## Ge7C [Cm]
vdW-DF3-opt2 results
calculated energy band gap: 0.0 eV

## ReMoS3Te [P3m1], 6 GPa
vdW-DF3-opt1 results
N(E) within ~0.2 eV of E_F: 0.334 states/eV per atom

## Ti2PtRe [P4/mmm]
optB86b-vdW results
formation energy per atom: -0.7 eV atom⁻¹

## SiN2 [Pa-3], ε_[110] = +0.5%, uniaxial
MACE-MPA-0+D3(BJ) (machine-learned potential) results
cell volume per atom: 7 Å^3/atom

## WRu2Si [P4/mmm]
DFT-PBEsol results
cell volume per atom: 13 Å^3/atom

## LaOH [R-3m], with the lattice vectors of AcOH
DFT-PBEsol results
ε_s: 20

## CrWMo2Pt8 [I4/mmm]
WC results
magnetic moment per atom: 0.1 Bohr magnetons per atom

## V2TiSiC4 [P3m1], ε_[0001] = +0.75%, uniaxial
DFT-r2SCAN results
average lateral strain: -0.219 %

## Mg2NiO3 [Immm], ε_[100] = -1.5%, uniaxial
PBE0-1/3 results
calculated energy band gap: 7.3 eV

## HgPtCl6 [C2/m], ε_[001] = -1.5%, uniaxial
DFT-r2SCAN results
calculated minimum direct energy gap: 1.617 eV

## MgScPt [Cmcm]
DFT-r2SCAN results
a-axis lattice constant: 4.327 Å
unit-cell parameter b: 9.252 Å
unit-cell parameter c: 5.585 Å
density: 7.853 g cm⁻³
mean distance to the closest neighbouring atom: 2.768 Å
d_min(Pt–first shell): 2.763 Å

## TaW7 [P4/mmm]
DFT (LDA) results
remark: doubtful: it includes the strain energy of another functional's geometry
formation energy per atom: 0.0 eV atom⁻¹

## NaLi2InP2 [P-3m1]
DFT-HSE06 results
calculated minimum direct energy gap: 1.372 eV

## ordered Zr0.75Hf0.25N [Pmm2]
AM05 results
remark: doubtful: it includes the strain energy of another functional's geometry
formation energy per atom: -2.0 eV atom⁻¹

## BaTl2 [Imma]
DFT-HSE06 results
cell volume per atom: 34 Å^3/atom

## LiNbO3-type ZnSnO3 [R3c], +3% uniaxial strain along [1-100]
DFT-r2SCAN results
minimum optical phonon frequency ω_min at the Γ point (imaginary modes negative): 106.9 cm-1
⟨ε_∞⟩: 4.389
orientationally averaged refractive index in the long-wavelength limit: 2.095

## ordered Hg0.25Zn0.75S0.5Se0.5 [Amm2]
DFT-r2SCAN results
minimum optical phonon frequency ω_min at the Γ point (imaginary modes negative): 24.72 cm-1
κ_l,avg (300 K): 2.689 W/(m·K)
average lattice thermal conductivity of the isotopically pure crystal at 300 K: 2.763 W/(m·K)

## ordered Si0.5Sn0.5 [P-6m2], biaxial ε_∥ = +0.8%, (0001) plane
DFT-PBEsol results
E_strained − E_unstrained: 1.469 meV per atom
avg. in-plane stress (+ = tension): 1.140 GPa

## Ga2Si2O7 [C2/m]
DFT-PBEsol results
hole effective mass (harmonic mean over directions): 1.540 m_0
Hill shear modulus: 60.83 GPa
E_Hill: 164.4 GPa
ν (Hill average): 0.351
polycrystalline P-wave velocity: 7.704 km s⁻¹

## AcSCl [F-43m], biaxial ε_∥ = +1%, (111) plane
BLYP+SOC results
remark: without LO-TO splitting
highest Γ-point phonon frequency: 203 cm-1

## ordered Sr0.5Ca0.5I2 [P2/m], biaxial ε_∥ = -1%, (100) plane
rVV10 results
remark: without LO-TO splitting
highest Γ-point phonon frequency: 190 cm-1

## Si2Ge3C [Imm2]
DFT-PBEsol results
minimum optical phonon frequency ω_min at the Γ point (imaginary modes negative): 88.73 cm-1

## NaAcTe2 [R-3m]
r2SCAN+D3(BJ) results
ε_s: 13

## TiSnPtS6 [P3m1]
HSE06+D3(BJ) results
formation energy per atom: -0.9 eV atom⁻¹